When CsBrF4 (Immm, #71) is calculated with r²SCAN, the first moment of the normalized cesium partial phonon density of states is 57 cm⁻¹, the first moment of the normalized bromine partial phonon density of states is 216 cm⁻¹ and the first moment of the normalized fluorine partial phonon density of states is 232 cm⁻¹.
When TaGe2 (P6222) (at 600 K) is calculated with r²SCAN (remark: metallic, and in good metals electrons carry most of the heat; by r2SCAN, their part is 17 W/(m K) at 300 K; the lattice part leaves out scattering by electrons, so may be too high), the phonon thermal conductivity (κ_ph) is 4.3 W m⁻¹ K⁻¹, the κ_lat without phonon-isotope scattering is 4.4 W m⁻¹ K⁻¹, the phonon thermal conductivity κ_ph in grains of size 100 nm is 3.2 W m⁻¹ K⁻¹, the lattice heat diffusivity is 1.7 mm²/s, the heat capacity at constant volume (C_v) is 2.55 MJ/(m³ K) and the heat-capacity-weighted mean anharmonic linewidth relative to frequency (%) is 1.1.
When LaCu2 (P6/mmm, #191) is calculated with r²SCAN, the pressure coefficient dω/dp of the highest optical phonon is 4.1 cm-1/GPa, the mode Grüneisen parameter γ(ω_max) is 1.52, the minimum mode Grüneisen parameter γ_min (ω ≥ 50 cm-1) is 0.8 and the elastic bulk modulus is 68 GPa.
When Ca2ZnP2 (Cmc21, #36) is calculated with r²SCAN, the maximum squared thickness-shear coupling factor is 11.2 %, the maximum e_31,f is 1.07 C/m2 and the highest figure of merit for piezoelectric energy harvesting is 7.6 GPa.
We ran r²SCAN+U on Na2MnSiO4 (Pc, #7) (evaluated at temperature T = 600 K) and found that its 100 × F_cubic/F_harmonic at classical thermal displacements is 24, its percent 4-phonon contribution to τ⁻¹ of heat-carrying phonons is 20 and its coherence contribution to lattice thermal conductivity in percent is 24.
When Sr(BrO3)2 (Cc, #9) is calculated with r²SCAN (remark: signs depend on the cell's orientation), the frequency-doubling coefficient d11 is -2.46 pm/V, the frequency-doubling coefficient d13 is -1.10 pm/V, the frequency-doubling coefficient d31 is 0.50 pm/V, the frequency-doubling coefficient d12 is -0.48 pm/V, the frequency-doubling coefficient d32 is 0.13 pm/V and the frequency-doubling coefficient d33 is 0.06 pm/V.
We ran r²SCAN with spin–orbit coupling on eta-Ta2N3 (Pnma, #62) (remark: The undoped crystal's own electrons and holes change the coefficient by 10 μV/K or more up to 10²¹ per cm³ at 300 K, up to 10²¹ at 600 K and up to 10²¹ at 900 K, and the second set's often at heavier doping and lower temperature too. Those values hang on the overlap, and on giving electrons and holes the same relaxation time. r2SCAN can close a real gap. HSE06 gives these bands no gap) and found that its undoped thermopower at 300 K with ∇T along a is 0 μV/K, its undoped thermopower at 600 K with ∇T along a is -3 μV/K, its undoped thermopower at 900 K with ∇T along a is -6 μV/K, its Seebeck coefficient along b at zero doping and T = 300 K is 5 μV/K, its Seebeck coefficient along b at zero doping and T = 600 K is 11 μV/K and its Seebeck coefficient along b at zero doping and T = 900 K is 18 μV/K.
When CaAl2C2 (P-3m1) is calculated with r²SCAN with spin–orbit coupling (remark: The undoped crystal's own electrons and holes change the coefficient by 10 μV/K or more up to 10¹⁸ per cm³ at 900 K, and the second set's often at heavier doping and lower temperature too. Those values hang on the gap, and on giving electrons and holes the same relaxation time. r2SCAN usually makes a gap too narrow. HSE06 gives these bands a gap of 1.59 eV), the intrinsic charge-carrier density (n_i, 600 K) is 2.8e+15 cm⁻³ and the intrinsic charge-carrier density (n_i, 900 K) is 2.1e+17 cm⁻³.
When Mg4Te3Se (R3m, #160) is calculated with r²SCAN+rVV10 and r²SCAN (remark: signs depend on the cell's orientation), the piezoelectric matrix element d15 (strain-charge form) is 5.0 pC/N, the piezoelectric matrix element d22 (strain-charge form) is -3.0 pC/N, the piezoelectric matrix element d31 (strain-charge form) is 2.3 pC/N and the piezoelectric matrix element d33 (strain-charge form) is -4.9 pC/N.
We ran r²SCAN on MoO3 (Pna21) and found that its fixed-lattice el-ph contribution to dE_g/dT at 300 K is -0.70 meV/K, its fixed-lattice el-ph contribution to ΔE_g(ZPR) is -516 meV and its vibrational correction to the static bandgap at 300 K without lattice expansion is -650 meV.
We ran r²SCAN with spin–orbit coupling on LaAuSb (P63/mmc, #194) (remark: The undoped crystal's own electrons and holes change the coefficient by 10 μV/K or more up to 10²⁰ per cm³ at 300 K, up to 10²⁰ at 600 K and up to 10²⁰ at 900 K, and the second set's often at heavier doping and lower temperature too. Those values hang on the overlap, and on giving electrons and holes the same relaxation time. r2SCAN can close a real gap. HSE06 gives these bands no gap) and found that its σ/τ at zero doping and T = 300 K is 9.6 ×10¹⁸ per Ω m s, its σ/τ at zero doping and T = 600 K is 12 ×10¹⁸ per Ω m s and its σ/τ at zero doping and T = 900 K is 15 ×10¹⁸ per Ω m s.
We ran r²SCAN with spin–orbit coupling on holes in ZrPdGe (Pnma) (remark: The undoped crystal's own electrons and holes change the coefficient by 10 μV/K or more up to 10²⁰ per cm³ at 300 K, up to 10²¹ at 600 K and up to 10²¹ at 900 K, and the second set's often at heavier doping and lower temperature too. Those values, of which some even have their sign reversed, hang on the overlap, and on giving electrons and holes the same relaxation time. HSE06 gives these bands no gap) and found that its 600 K Seebeck coefficient when doped to 1e+18 carriers per cubic centimeter is -21 μV/K, its 600 K Seebeck coefficient when doped to 1e+19 carriers per cubic centimeter is -19 μV/K, its 600 K Seebeck coefficient when doped to 1e+20 carriers per cubic centimeter is -2 μV/K and its 600 K Seebeck coefficient when doped to 1e+21 carriers per cubic centimeter is 77 μV/K.